Fe2NbZr2 (Immm, No. 71)
functional: r²SCAN
cell volume per atom: 16.9 A^3/atom